With r2SCAN+U, we obtain for Mo₃Fe₄O₁₃ (P1) a density of 2.37 g/cm³ and an energy above competing phases of 182 meV/atom.